{"formula": "non-crystalline InGaZnO4", "case": "Ga atom (bonded to 4 O; 2.98 Å from the defect) at interstitial H (charge -1; as H on metal; nearest metals Zn at 1.7 Å, Ga at 1.8 Å, Zn at 2.7 Å, Ga at 2.9 Å and Zn at 3.0 Å)", "xc": "DFT (r2SCAN)", "remark": "such values missed their lab check; a learned potential made the glass; usually not the lowest form at this charge", "quadrupole coupling C_Q of ⁷¹Ga [MHz]": 11.8, "field-gradient asymmetry η": 0.22}
{"formula": "HZO", "sg": "Pc, monoclinic", "case": "defect pair of a substitutional Ga impurity at the Hf site and a substitutional N impurity at the O site (Ga_Hf–N_O), polar orthorhombic phase, Hf and Zr in alternate (001) planes, charge -2, on the O site with 2 Hf at 2.12 to 2.24 Å and 2 Zr at 2.15 to 2.26 Å, atom: Ga with 4 O at 1.94 to 2.30 Å and 1 N at 1.95 Å, part of the defect", "xc": "r2SCAN ΔSCF", "remark": "such values missed their lab check, which had only other elements", "core-level Ga 2p binding-energy shift (relative to Ga on Hf's site at charge -1) [eV]": -0.42, "initial-state part of the Ga 2p shift (relative to Ga on Hf's site at charge -1) [eV]": -0.25, "final-state (screening) part of the Ga 2p shift (relative to Ga on Hf's site at charge -1) [eV]": -0.17}
{"formula": "a-SiO2 with an OH site density of 4.1 sites/nm²", "case": "reaction Mo(cht)(CO)3 → Mo(cht)(CO)2* + CO (Mo(cht)(CO)3 = tricarbonyl(cycloheptatriene)molybdenum) at a full inhibitor layer of (dimethylamino)trimethylsilane (bound by SiMe3(NMe2) + H* → SiC3H9* + C2H7N; 2.8 per nm²), less one molecule per cell,, 1.45 nm² supercell", "xc": "ωB97M-V//r2SCAN+rVV10", "remark": "not checked against measurements; from a constrained structure, not a true saddle; one patch of a glass that a learned potential made; the slab has a lower form", "transition-state energy (relative to the separated reactants) [eV]": 1.03, "activation barrier (from the adsorbed state) [eV]": 1.85, "shift of the transition-state energy by the inhibitor (inhibited less uninhibited surface, each at its best site) [eV]": 0.68}
{"formula": "Si(100)-(2×1), with one OH and one H on each dimer, and every OH on the same side of the row", "case": "band of the symmetric C-H stretch of CH3 bonded to C (3 modes per cell) at the reacting site after the step O-H* + Hf(NEtMe)4 → O-Hf(NEtMe)3* + HNEtMe, 1.2 nm² cell", "xc": "DFT (PBEsol)", "remark": "the product may have lower forms", "mean length of the stretching bonds [Å]": 1.103}